DFT results

According to DFT (LDA), AlAsGa3N2P (space group Cm, no. 8) has a calculated band gap of 0.00 eV.